Computed values

crystal & case & theory & remark & result \\
\hline
amorphous In-Ga-Zn oxide (In:Ga:Zn = 2:1:1) & Zn atom (bonded to 4 O; 3.01 Å from the defect) at an O vacancy holding one H (charge +1; as H on metal; the missing O was bonded to 1 Ga and 2 Zn; nearest metals Ga at 1.9 Å, Zn at 2.0 Å, Zn at 2.8 Å, Zn at 3.0 Å and Zn at 3.3 Å) & LAK on r2SCAN geometries & such values missed their lab check; a learned potential made the glass & QCC C_Q for Zn-67 -19.2 MHz \\
low-density non-crystalline InGaZnO$_4$ (mass density 5.24 g/cm³) & Zn atom (bonded to 5 O; 3.55 Å from the defect) at an O vacancy holding one H (charge +1; as H on metal; the missing O was bonded to 2 In and 1 Zn; nearest metals In at 2.0 Å, In at 2.1 Å, Zn at 2.2 Å, Zn at 3.1 Å and Ga at 3.2 Å) & HSE06 on r2SCAN geometries & such values missed their lab check; a learned potential made the glass & QCC C_Q for Zn-67 -29.5 MHz \\
amorphous In-Ga-Zn oxide (In:Ga:Zn = 2:1:2) & Zn atom (bonded to 4 O; 3.68 Å from the defect) at an O vacancy (charge +2; the missing O was bonded to 1 Ga and 3 Zn; nearest metals Ga at 2.1 Å, Zn at 2.2 Å, Zn at 2.3 Å, Zn at 2.7 Å and Zn at 3.2 Å) & HSE06 on r2SCAN geometries & such values missed their lab check; a learned potential made the glass; includes a lasting rearrangement of the glass & QCC C_Q for Zn-67 -15.5 MHz \\
non-crystalline In-Zn oxide of metal composition In:Zn = 1:3 & Zn atom (bonded to 4 O; 3.51 Å from the defect) at an O vacancy (charge 0; the missing O was bonded to 1 In and 3 Zn; nearest metals Zn at 1.7 Å, In at 1.9 Å, Zn at 2.1 Å, Zn at 2.4 Å and Zn at 3.2 Å) & DFT-r2SCAN & such values missed their lab check; a learned potential made the glass; it may ionize in a larger cell; the sign means little, as η is near 1 & QCC C_Q for Zn-67 18.3 MHz; asymmetry parameter η of the electric field gradient tensor 0.90 \\
amorphous indium gallium zinc oxide with an atomic ratio of In:Ga:Zn = 4:2:3 & Zn atom (bonded to 4 O; to 5 O without the defect; 2.47 Å from the defect) at interstitial H (charge -1; as H on metal; nearest metals In at 1.8 Å, In at 2.1 Å, Zn at 2.5 Å, Ga at 2.5 Å and Zn at 3.2 Å) & HSE06 on r2SCAN geometries & such values missed their lab check; a learned potential made the glass; usually not the lowest form at this charge & QCC C_Q for Zn-67 -15.8 MHz \\
amorphous indium gallium zinc oxide with an atomic ratio of In:Ga:Zn = 1:1:2 & Zn atom (bonded to 4 O; to 5 O without the defect; 2.41 Å from the defect) at an O vacancy holding two H (charge +2; as one H on metal and a hydroxyl; the missing O was bonded to 1 In and 3 Zn; nearest metals Zn at 2.0 Å, Zn at 2.0 Å, In at 2.1 Å, Zn at 2.4 Å and Zn at 3.6 Å) & DFT-r2SCAN & such values missed their lab check; a learned potential made the glass & QCC C_Q for Zn-67 27.4 MHz; asymmetry parameter η of the electric field gradient tensor 0.11 \\
non-crystalline Ga-Zn oxide of metal composition Ga:Zn = 5:1 & Zn atom (bonded to 4 O; to 5 O without the defect; 2.77 Å from the defect) at interstitial H (charge -1; as a hydroxyl; nearest metals Ga at 2.3 Å, Zn at 2.8 Å, Ga at 3.0 Å, Ga at 3.1 Å and Ga at 3.1 Å) & DFT-r2SCAN & such values missed their lab check; a learned potential made the glass; metals trap two of the electrons, and in HSE06 such forms are almost never as stable as charge +1 & QCC C_Q for Zn-67 18.7 MHz; asymmetry parameter η of the electric field gradient tensor 0.37 \\
amorphous In-Ga-Zn oxide (In:Ga:Zn = 1:3:6) & Zn atom (bonded to 5 O; to 4 O without the defect; 3.70 Å from the defect) at an O vacancy (charge 0; the missing O was bonded to 1 Ga and 3 Zn; nearest metals Ga at 1.6 Å, Zn at 1.6 Å, Zn at 1.9 Å, Zn at 2.5 Å and Zn at 3.3 Å) & DFT-r2SCAN & such values missed their lab check; a learned potential made the glass & QCC C_Q for Zn-67 -18.4 MHz; asymmetry parameter η of the electric field gradient tensor 0.74 \\
non-crystalline In-Zn oxide of metal composition In:Zn = 1:5 & Zn atom (bonded to 4 O at 1.91 to 2.07 Å), defect-free, quenched sample 2 & LAK on r2SCAN geometries & such values missed their lab check; a learned potential made the glass & QCC C_Q for Zn-67 25.1 MHz \\
amorphous indium gallium zinc oxide with an atomic ratio of In:Ga:Zn = 1:1:4 & Zn atom (bonded to 4 O at 1.94 to 2.01 Å), defect-free, quenched sample 2 & LAK on r2SCAN geometries & such values missed their lab check; a learned potential made the glass; the sign means little, as η is near 1 & QCC C_Q for Zn-67 14.6 MHz \\
amorphous In-Ga-Zn oxide (In:Ga:Zn = 3:1:2) & Zn atom (bonded to 5 O; 3.41 Å from the defect) at interstitial H (charge -1; as a hydroxyl; nearest metals Zn at 2.3 Å, Zn at 2.5 Å, In at 2.6 Å, In at 2.6 Å and In at 2.9 Å) & HSE06 on r2SCAN geometries & such values missed their lab check; a learned potential made the glass; it may ionize in a larger cell; metals trap two of the electrons, and in HSE06 such forms are almost never as stable as charge +1 & QCC C_Q for Zn-67 -23.5 MHz \\
non-crystalline Ga-Zn oxide of metal composition Ga:Zn = 1:2 & Zn atom (bonded to 3 O and 1 H; to 4 O without the defect; 1.71 Å from the defect) at an O vacancy holding one H (charge +1; as H on metal; the missing O was bonded to 1 Ga and 3 Zn; nearest metals Ga at 1.8 Å, Zn at 1.9 Å, Zn at 2.4 Å, Zn at 3.0 Å and Zn at 3.2 Å) & HSE06 on r2SCAN geometries & such values missed their lab check; a learned potential made the glass & QCC C_Q for Zn-67 -33.4 MHz \\
non-crystalline In-Zn oxide of metal composition In:Zn = 2:1 & Zn atom (bonded to 4 O; 3.72 Å from the defect) at an O vacancy holding one H (charge -1; as H on metal; the missing O was bonded to 3 In and 1 Zn; nearest metals In at 1.8 Å, In at 2.0 Å, Zn at 2.1 Å, In at 3.2 Å and In at 3.4 Å) & LAK on r2SCAN geometries & such values missed their lab check; a learned potential made the glass; it may ionize in a larger cell; metals trap two of the electrons, and in HSE06 such forms are almost never as stable as charge +1; includes a lasting rearrangement of the glass & QCC C_Q for Zn-67 -33.5 MHz \\
non-crystalline In-Zn oxide of metal composition In:Zn = 1:2 & Zn atom (bonded to 4 O; 3.91 Å from the defect) at interstitial H (charge -1; as a hydroxyl; nearest metals Zn at 2.3 Å, Zn at 2.4 Å, Zn at 2.5 Å, In at 2.8 Å and Zn at 3.0 Å) & HSE06 on r2SCAN geometries & such values missed their lab check; a learned potential made the glass; metals trap two of the electrons, and in HSE06 such forms are almost never as stable as charge +1 & QCC C_Q for Zn-67 23.7 MHz \\
amorphous Ga-Zn oxide (Ga:Zn = 1:5) & Zn atom (bonded to 4 O; 2.62 Å from the defect) at interstitial H (charge +1; as a hydroxyl; nearest metals Zn at 2.4 Å, Zn at 2.5 Å, Zn at 2.5 Å, Zn at 2.6 Å and Zn at 2.6 Å) & LAK on r2SCAN geometries & such values missed their lab check; a learned potential made the glass & QCC C_Q for Zn-67 29.1 MHz \\
amorphous In-Ga-Zn oxide (In:Ga:Zn = 1:3:2) & Zn atom (bonded to 5 O; 2.72 Å from the defect) at interstitial H (charge -1; as a hydroxyl; nearest metals Zn at 2.4 Å, In at 2.7 Å, Ga at 2.7 Å, Zn at 2.7 Å and In at 2.8 Å) & HSE06 on r2SCAN geometries & such values missed their lab check; a learned potential made the glass; metals trap two of the electrons, and in HSE06 such forms are almost never as stable as charge +1; includes a lasting rearrangement of the glass & QCC C_Q for Zn-67 -28.2 MHz \\
amorphous indium gallium zinc oxide with an atomic ratio of In:Ga:Zn = 2:1:3 & Zn atom (bonded to 4 O at 1.92 to 2.05 Å), defect-free, quenched sample 1 & HSE06 on r2SCAN geometries & such values missed their lab check; a learned potential made the glass & QCC C_Q for Zn-67 21.7 MHz \\
amorphous indium gallium zinc oxide with an atomic ratio of In:Ga:Zn = 5:1:6 & Zn atom (bonded to 4 O; 3.71 Å from the defect) at an O vacancy (charge +2; the missing O was bonded to 2 In and 1 Ga; nearest metals In at 2.2 Å, Ga at 2.5 Å, Zn at 3.2 Å, Zn at 3.3 Å and In at 3.3 Å) & LAK on r2SCAN geometries & such values missed their lab check; a learned potential made the glass; includes a lasting rearrangement of the glass & QCC C_Q for Zn-67 22.6 MHz \\